DFT results

| crystal | symmetry | method | result |
|---|---|---|---|
| TaAu | P4/nmm | r²SCAN | basal-plane resistivity scaling figure of merit (ρ0λ) 7.356 10⁻¹⁶ Ω m²; c-axis resistivity–mean free path product 18.24 10⁻¹⁶ Ω m² |
| Ti2ZnIn | P4/mmm | PET-MAD-S 1.6 (machine-learned potential) | c44 83.03 GPa; Voigt-Reuss-Hill Poisson ratio ν_VRH 0.272; speed of sound (longitudinal, polycrystalline) 5.053 km s⁻¹; speed of sound (shear waves, polycrystal) 2.828 km s⁻¹; θD from the mean sound velocity 364.1 K |
| YTi2N3 (yttrium titanium nitride) | I4/mmm | rMS-RPBEl | near-Fermi-level density of states (DOS, window half-width ≈ 0.2 eV) 0.402 states/eV per atom |
| PNO | Cc | vdW-DF3-opt1 | calculated band gap 5.1 eV |